DFT results

When a surface Si atom (bonded to 3 N, and to O of the adsorbate; 0.3 Å below the adsorbate-free surface's top heavy atom; Si-N 1.61 to 1.81 Å, Si-adsorbate O 1.78 Å) beside intact adsorbed CO2 on β-Si3N4 (0001) surface without adsorbates (adsorbed at an areal density of 0.67/nm²) is calculated with r²SCAN on r²SCAN+rVV10 geometries (remark: the surface is metastable, as it has a lower form), the Bader charge of Si (ground state) is 3.07 e and the Bader charge of Si (with the core hole, counting its charge) is 3.01 e.